DFT results

Calculations on the reaction CH3* + H* → CH4(g) (recombinative desorption) at neighbouring atoms of two dimers in one row (Si-CH3 and Si-H) on otherwise H-terminated Si(001)-(2×1) (2.36 nm² slab cell) with RPBE//r²SCAN+rVV10 (remark: r2SCAN+rVV10 missed its lab check on barriers; a state with two lone dangling bonds may have a lower, spin-polarized form) yield an activation barrier of 2.92 eV and a reverse barrier (from the adsorbed products) of 1.15 eV.

Calculations on the reaction O-H* + SiMe3(NHSiMe3) → O-SiMe3* + SiMe3(NH2) (SiMe3(NHSiMe3) = hexamethyldisilazane) on non-crystalline SiO2 with 4.1 surface OH groups per square nanometer (lateral cell area: 1.45 nm²) with optB88-vdW//r²SCAN+rVV10 (remark: r2SCAN+rVV10 missed its lab check on barriers; one patch of a glass that a learned potential made; the reference surface relaxed to a lower form; the slab has a lower form) yield an activation barrier (from the adsorbed state) of 0.50 eV, a transition-state energy (relative to the separated reactants) of -0.88 eV and a largest barrier from a minimum on the path itself of 0.61 eV.